Computed values

w-aluminium nitride, complex of Hf incorporated on the Al sublattice and Zr incorporated on the Al sublattice, charge -1, spin 1/2, about Cs symmetry, nucleus: Al with 4 N at 1.83 to 1.90 Å, 3.22 Å from the atom with the most spin, mean of 2 alike
functional: r²SCAN on HSE06 geometries
quadrupole coupling eQVzz/h of ²⁷Al: -3.38 MHz
net spin on the atom (in its Voronoi cell): 0.005 electrons

alpha-aluminum(III) oxide (space group #167), Ta incorporated on the Al sublattice, charge -1, spin 3/2, about C3 symmetry, nucleus: Al with 6 O at 1.79 to 2.01 Å, 3.24 Å from the atom with the most spin, mean of 3 alike
functional: r²SCAN on HSE06 geometries
quadrupole coupling eQVzz/h of ²⁷Al: -4.99 MHz
net spin on the atom (in its Voronoi cell): 0.007 electrons